DFT results

crystal, space group, system, functional, remark, result, lab value
MnW5, Cmmm, spins ferromagnetic, TM, -, DOS within ~0.4 eV of EF 0.711 states/eV per atom; spin polarisation in the vicinity of the Fermi level 38.86 %; largest local magnetic moment (spin contribution) 1.896 μ_B, -
Ca7In3O2, Cmmm, at 1.5 GPa, r²SCAN, -, longest O–X distance (X = first-shell neighbor) 2.447 Å; volume change -2.764 %, -
Hf4MnPd3, P4/mmm, -, HISS, -, cell volume per atom 18 Å3/atom, -
Bi2FeAlO6, P4/mmm, -, SevenNet-0 (machine-learned potential), -, cell volume per atom 12 Å3/atom, -
C4H12Br4FeP, F-43m, -1% biaxial strain in the (001) plane, LDA, -, total magnetic moment per atom 0.2 μB per atom, -
indium(III) antimonide, Pmna, -, HSE06, -, enthalpy of formation 0.1 eV per atom, "InSb (zincblende, F-43m): formation enthalpy = -29.3 kJ/mol, or -0.152 eV/atom (298 K)"
AsF4, P1, -, r²SCAN+D3(BJ), -, a-axis lattice constant 4.703 Å; unit-cell parameter b 4.733 Å; unit cell dimension c 6.744 Å; crystal density 3.681 g/cm3; ⟨dNN⟩ 1.740 Å, -
VSn4Te10, P-3m1, -3% uniaxial strain along [11-20], HISS, -, calculated bandgap energy 0.0 eV, -
ScMnGe, Pnma, -, SevenNet-l3i5 (machine-learned potential), not the ground state, min. optical phonon freq. at Γ (imag. as negative) 70.20 cm⁻¹, -
CrNi3S6, R-3, on the lattice of CrMn3S6, N12, -, total magnetic moment per atom 0.1 μB per atom, -
AlSe2, P1, on the lattice of GaSe2, r²SCAN, -, polycrystalline shear modulus in the Voigt-Reuss-Hill approximation 15.66 GPa; VRH Young's modulus 37.89 GPa; Poisson's ratio (Hill) 0.210; polycrystalline longitudinal elastic wave velocity vl 3.292 km/s; S-wave velocity of the polycrystalline material 1.994 km/s, -
Rh8Cu, I4/mmm, +4.5% shear strain between [001] and [100], r²SCAN, -, DOS within ~0.2 eV of EF 1.638 states/eV per atom; energy difference ΔE with respect to the unstrained lattice 13.35 meV per atom; shearing stress (τ) 6.957 GPa, -
Nb7C2N5, Immm, Immm order with 48% unlike pairs, GGA-PBEsol, -, calculated bandgap energy 0.0 eV, -
HfZr2S6, P-31m, -, HSE06+D3(BJ), -, calculated bandgap energy 1.7 eV, -
Cu2GaInO4, P-3m1, -, GGA-PBEsol, -, elastic stiffness constant C33 413.9 GPa; elastic stiffness constant C44 22.60 GPa; Poisson's ratio (Hill) 0.364; polycrystalline longitudinal elastic wave velocity vl 5.666 km/s; S-wave velocity of the polycrystalline material 2.623 km/s; ΘD (elastic) 381.0 K, -
C10H12As2, P-1, -, LDA, doubtful, electron band mass 3.39 m0, -
PbHgZnTe3, I4mm, -, PET-MAD-S 1.6 (machine-learned potential), -, enthalpy of formation -0.2 eV per atom, -
trichromium dicarbide, Pnma, at 3 GPa, HSE06, -, calculated bandgap energy 0.0 eV, "Cr3C2 (Pnma) at ambient pressure: band gap = 0 eV (metallic, no gap)"
wollastonite-type calcium metagermanate, -, +2.4% biaxial strain in the (001) plane, r²SCAN, -, electron band mass 0.45 m0, -
CsAsH, C2/m, -, GGA-PBEsol, -, calculated direct band gap 0.482 eV, -
NbCo3, Fm-3m, on the lattice of NbCu3, PBEsol+SOC, -, total magnetic moment per atom 1.0 μB per atom, "unstrained NbCo3 (C15, Fd-3m): saturation moment per atom = 0.128 μB"
RbK2Cu3P2, R-3m, +1.5% uniaxial strain along [11-20], GGA-PBEsol, doubtful, electron band mass 0.39 m0, -
La3B2C2As2, C2/m, -, LDA, -, calculated bandgap energy 0.0 eV, -
Ti4CuTe8, F-43m, -, r²SCAN, -, compression modulus 47 GPa, -